Simulation summary

## GeS2 (P42/nmc)
DFT-LDA results
calculated smallest valence-to-conduction band gap at the same k-point: 1.087 eV

## LiIn2BiI6 (R3)
vdW-DF3-opt2 results
calculated smallest valence-to-conduction band gap at the same k-point: 1.444 eV

## Cu3TaS3Te (R3m), +3.38% shear strain between [0001] and [1-100]
GW (G₀W₀@HSE06) results
calculated smallest valence-to-conduction band gap at the same k-point: 3.291 eV

## Ga1 In1 O4 Zn1 (R3m), pressurized to 8 GPa
DFT (PBEsol) results
calculated smallest valence-to-conduction band gap at the same k-point: 1.375 eV
measured: Ga1 In1 O4 Zn1 (R-3m) at ambient pressure: band gap = 3.5 eV (single crystal)